r2SCAN meta-GGA gives a Cl interstitial defect (Clᵢ) in FeMn₂Ge₃ (Cmmm) a Cl binding energy (one added atom) of -1.60 eV, an effective volume of one added chlorine atom of 15.2 Å³ and a Δμ_tot of the cell upon incorporation of a single Cl atom of 2.88 μ_B. r2SCAN meta-GGA predicts that a Cl interstitial defect (Clᵢ) in TiZr₂C₂ (C2/m) (remark: with one C atom pushed out of its site, with the framework broken) has a Cl binding energy (one added atom) of 1.39 eV. r2SCAN meta-GGA predicts that a Cl interstitial defect (Clᵢ) in Hf₃ScN₂ (P-3m1) has a Cl binding energy (one added atom) of 0.74 eV, an effective volume of one added chlorine atom of 10.6 Å³ and a Δμ_tot of the cell upon incorporation of a single Cl atom of 1.2 μ_B. r2SCAN meta-GGA predicts that a Cl interstitial defect (Clᵢ) in W₅Ta₃ (Im-3m) has a Cl binding energy (one added atom) of -5.37 eV, an effective volume of one added chlorine atom of 19.4 Å³ and a Δμ_tot of the cell upon incorporation of a single Cl atom of 0.00 μ_B. r2SCAN meta-GGA predicts that a Cl interstitial defect (Clᵢ) in Cu₃Ni₂La₃ (Cmcm) has a Cl binding energy (one added atom) of 2.55 eV, an effective volume of one added chlorine atom of 17.4 Å³ and a Δμ_tot of the cell upon incorporation of a single Cl atom of 0.00 μ_B. r2SCAN meta-GGA predicts that a Cl interstitial defect (Clᵢ) in V₃Ti₂C₄ (C2/m) has a Cl binding energy (one added atom) of -0.97 eV, an effective volume of one added chlorine atom of 14.5 Å³ and a Δμ_tot of the cell upon incorporation of a single Cl atom of 0.00 μ_B. r2SCAN meta-GGA predicts that interstitial Cl in Ti4C3N (Pm-3m) (remark: with one C atom pushed out of its site, sensitive to the k-mesh, with the framework broken) has a Cl binding energy (one added atom) of -4.93 eV. r2SCAN meta-GGA predicts that a Cl interstitial defect (Clᵢ) in Mo₃Si₄ (I4/mmm) (remark: with the framework broken) has a Cl binding energy (one added atom) of -6.40 eV.